compound & system & functional & remark & Fermi contact term for ⁶⁹Ga [MHz] & axial hyperfine coupling constant b of ⁶⁹Ga (with A∥ = a + 2b) [MHz] \\
\hline
wurtzite GaN & iron incorporated on the gallium sublattice paired with the nitrogen vacancy, charge +2, spin 2, about Cs symmetry, nucleus: Ga with 4 N at 1.92 to 1.95 Å, 3.24 Å from the atom with the most spin & PBEsol on HSE06 geometries & the isotropic part lacks core polarization & 19.2 & 1.79 \\